Computed values

formula  symmetry  method  volume [Å^3/atom]
ordered Sc₀.₁₂₅Ga₀.₈₇₅N  Cm  r2SCAN  11.7
CaLaNi₂  Amm2  r2SCAN  22.3